crystal & symmetry & system & theory & remark & result \\
\hline
(01$\bar{1}$2) InF$_3$ & - & reaction In* + 3 F* + 2 CH4(g) → In vacancy + InF(CH3)2(g) + 2 HF(g) at a top In atom (originally bonded to 6 F), lateral cell area of 1.17 nm² & rev-vdW-DF2//r²SCAN+rVV10 & r2SCAN+rVV10 missed its lab check on which materials etch & overall reaction energy per atom removed 5.50 eV \\
Si–O bond-breaking reaction in the etching of SiO$_2$ by aqueous OH⁻ with N(CH$_3$)$_4$⁺, modeled by the SiF$_3$-OSi(OH)$_3$ cluster & - & 1 M pre-complexed etchant, +3 explicit H2O, associative route & ωB97M-V/C-PCM//B3LYP-D4 & this method missed its lab check; the change with temperature is unreliable & log10 of the Eyring rate per bond in s⁻¹ (80 °C, 1 mol/L of preassociated etchant) 0.9 \\
A-type lanthanum(III) oxide & - & H$_\text{i}$, charge +1, Cs symmetry, local vibrational mode: the 2nd highest of 3, a bend or wag of H across its bond to O & PBEsol at r²SCAN's lattice & the structure may be metastable in r2SCAN & harmonic wavenumber 1172 cm-1 \\
gaseous TeF2⁻ & - & doublet, anion of: tellurium difluoride & ωB97X-D3(BJ) & - & zero-point energy 0.067 eV \\
one W atom on free-standing pristine graphene, at 4% biaxial tension & - & where it lands, in a periodic sheet of 72 atoms & r²SCAN+rVV10 & - & work function (on the atom's side) 4.32 eV \\
a-InGaZnO (In:Ga:Zn = 1:3:6) & - & Ga atom (neighbours O at 1.78, 1.85, 1.89 and 1.89 Å; nearest metal Zn at 3.06 Å; 3.43 Å from the defect) at an O vacancy holding one H (charge 0; as H on metal; the missing O was bonded to 2 Ga and 2 Zn; nearest metals Zn at 1.8 Å, Zn at 2.2 Å, Ga at 2.7 Å, Ga at 3.1 Å and Ga at 3.4 Å) & HSE06 on r²SCAN geometries & not checked against measurements; a learned potential made the glass; this method's Ga and In couplings were 30 to 70% too small in two measured radicals; the isotropic part lacks core polarization; this form is never the stable one in HSE06 & isotropic ⁶⁹Ga hyperfine coupling 46.9 MHz; principal ⁶⁹Ga hyperfine value (smallest in size) 44.7 MHz; principal ⁶⁹Ga hyperfine value (middle in size) 45.2 MHz; principal ⁶⁹Ga hyperfine value (largest in size) 50.8 MHz \\
diamond-cubic Ge & Fd-3m & N on Ge's site next to Si on Ge's site, at the measured lattice, charge +1, C3v symmetry & r2SCAN & - & bond length N-Si (at the defect, 64-site cell, one k-point) 1.912 Å; net spin moment 0 μB \\
wurtzite AlN & P63mc & O on N's site next to a vacancy of N, in its lowest form at each charge & HSE06 & it may have changed its form; not checked against measurements & transition level above the valence band top at +2% biaxial strain in the (001) plane (+1/0) 3.584 eV \\
bare Cu2O(111) & - & reaction Cu* + HCOOH(g) → Cu(HCOO)* + H* (on O) at a top Cu atom (originally bonded to 1 O), 1.24 nm² cell & HSE06-D3(BJ)//r²SCAN+rVV10 & not checked against measurements & reaction energy of the ligand's uptake -1.69 eV \\
single Rh atom on freestanding 1T-ZrS$_2$ monolayer with one S vacancy in the top S layer & - & adatom arriving from the upper side, at its relaxed position, 47-atom periodic layer & r²SCAN+rVV10 & - & highest filled level relative to the vacuum (on the atom's side) -5.64 eV; lowest empty level relative to the vacuum (on the atom's side) -5.21 eV \\
N2H4 adsorbed on Ru(0001) precovered with 0.6 cymene per nm² & - & 1.59 nm² cell, cymene: p-cymene & rev-vdW-DF2 & this method missed its lab check on clean surfaces; the clean surface's cell may differ in width & change in adsorption energy from the clean surface (positive if weaker) 0.27 eV \\
Se vacancy near the interface of amorphous HfO2 on monolayer WSe2 & - & distance 1.6 Å from interface 1 into the WSe$_2$ monolayer, site bonded to 3 W atoms & TASK & one site in one model; the same calculation in HSE06 missed its lab check & effective correlation energy U (charge -1) 0.55 eV \\
In-Ga-O in the amorphous phase (In:Ga at. ratio 1:5) & - & O atom (bonded to 3 Ga; 2.88 Å from the defect) at interstitial H (charge +1; as a hydroxyl; nearest metals Ga at 2.4 Å, Ga at 2.5 Å, In at 2.7 Å, Ga at 2.8 Å and Ga at 3.0 Å) & r2SCAN & not checked against measurements; a learned potential made the glass; without the cell's charged background, about 0.2 eV higher per unit of positive charge; with the core hole its sign may differ & initial-state O 1s binding-energy shift (relative to its element's mean in the defect-free film) -0.02 eV; initial-state O 1s binding-energy shift (relative to the same atom without the defect) 0.16 eV \\
one Rh atom on free-standing monolayer 1T-HfS2 with two S vacancies, one in each face and as close as they can be & - & - & HSE06+rVV10 on r²SCAN+rVV10 geometries & the same calculation in r2SCAN+rVV10 missed its lab check & binding energy (at its deepest site, against the free atom, positive if bound) 6.35 eV; energy relative to the free atom (at the transition state for passing through) -4.56 eV; energy relative to an adatom on the pristine sheet (at its deepest site) -2.41 eV; energy relative to an adatom on the pristine sheet (at the transition state for passing through) -0.62 eV \\
C$_2$HCl$_3$ → CCl$_2$CH + Cl (gas phase) & - & parent molecule: trichloroethylene & PBE0-D3(BJ)//ωB97X-D3(BJ) & not checked against measurements & bond dissociation energy at 0 K 4.03 eV \\
splitting of surface-bound Mo(NH$_2$)I into surface-bound Mo(NH$_2$) and one iodine adatom on the (001) face of beta-Mo$_2$N terminated by molybdenum and nitrogen & - & - & RPBE//rev-vdW-DF2 & this method puts whole depositions too far uphill; the program warned about an electronic state & reaction energy (each species adsorbed separately) 0.41 eV \\